| Formula | Case | Functional | Remark | Depth of the (+1/-1) level below the conduction band edge with each charge state at its most stable site and only the hydride counted at -1 [eV] | E_CBM − ε(+1/-1), each charge state in its own ground-state site [eV] |
|---|---|---|---|---|---|
| interstitial H in amorphous In-Ga oxide (In:Ga = 2:1) | 180-atom sample no. 5 | HSE06 (relaxed in HSE06) | a learned potential made the glass; not checked against measurements; the RPA puts such levels lower in energy | -1.04 | -0.83 |